Computed values

C4H6CdO6 (space group P-1); r2SCAN+rVV10; single-crystal elastic constant C24: 2.1 GPa; single-crystal elastic constant C25: -18.1 GPa; single-crystal elastic constant C26: -1.3 GPa; single-crystal elastic constant C34: -2.3 GPa; single-crystal elastic constant C35: -33.5 GPa; single-crystal elastic constant C36: -0.7 GPa
monoclinic MnNbSe4 (space group C2/m); r2SCAN+rVV10; single-crystal elastic constant C46: -10.0 GPa
tetragonal Ca2MnNi3As4 (space group P-4m2); DFT (r2SCAN); single-crystal elastic constant C11: 149 GPa; single-crystal elastic constant C12: 60.3 GPa; single-crystal elastic constant C13: 74.1 GPa; single-crystal elastic constant C33: 155 GPa; single-crystal elastic constant C44: 51.1 GPa; single-crystal elastic constant C66: 33.6 GPa
orthorhombic AgCuS (space group Pnma); DFT (r2SCAN); single-crystal elastic constant C11: 51.5 GPa; single-crystal elastic constant C12: 22.6 GPa; single-crystal elastic constant C13: 17.5 GPa; single-crystal elastic constant C22: 129 GPa; single-crystal elastic constant C23: 64.3 GPa; single-crystal elastic constant C33: 103 GPa
tetragonal MgFeCrO4 (space group P4122); r2SCAN+U; single-crystal elastic constant C11: 290 GPa; single-crystal elastic constant C12: 101 GPa; single-crystal elastic constant C13: 147 GPa; single-crystal elastic constant C33: 249 GPa; single-crystal elastic constant C44: 98.3 GPa; single-crystal elastic constant C66: 50.8 GPa
Lu8Te (space group P-62m); DFT (r2SCAN); single-crystal elastic constant C11: 101 GPa; single-crystal elastic constant C12: 30.7 GPa; single-crystal elastic constant C13: 26.3 GPa; single-crystal elastic constant C33: 102 GPa; single-crystal elastic constant C44: 44.6 GPa
tetragonal Ti8GaC4 (space group I4/m); DFT (r2SCAN); single-crystal elastic constant C16: 32.7 GPa
monoclinic LiBaBS3 (space group P21/c); DFT (r2SCAN); single-crystal elastic constant C11: 50.3 GPa; single-crystal elastic constant C12: 25.0 GPa; single-crystal elastic constant C13: 23.3 GPa; single-crystal elastic constant C22: 69.5 GPa; single-crystal elastic constant C23: 30.3 GPa; single-crystal elastic constant C33: 68.6 GPa
SrPdPtO6 (space group P312); DFT (r2SCAN); single-crystal elastic constant C11: 194 GPa; single-crystal elastic constant C12: 109 GPa; single-crystal elastic constant C13: 64.7 GPa; single-crystal elastic constant C33: 104 GPa; single-crystal elastic constant C44: 39.8 GPa; single-crystal elastic constant C15: -13.0 GPa
tetragonal Hf2TiIn (space group P4/mmm); DFT (r2SCAN); single-crystal elastic constant C11: 135 GPa; single-crystal elastic constant C12: 64.3 GPa; single-crystal elastic constant C13: 91.5 GPa; single-crystal elastic constant C33: 145 GPa; single-crystal elastic constant C44: 84.6 GPa; single-crystal elastic constant C66: 68.5 GPa
hexagonal Zr4AuC2Sb (space group P-6m2); DFT (r2SCAN); single-crystal elastic constant C11: 208 GPa; single-crystal elastic constant C12: 120 GPa; single-crystal elastic constant C13: 106 GPa; single-crystal elastic constant C33: 245 GPa
tetragonal Rb2MnCl2F2 (space group I4/mmm); r2SCAN+U; single-crystal elastic constant C11: 58.3 GPa; single-crystal elastic constant C12: 36.9 GPa; single-crystal elastic constant C13: 11.3 GPa; single-crystal elastic constant C33: 45.7 GPa; single-crystal elastic constant C44: 7.5 GPa; single-crystal elastic constant C66: 37.7 GPa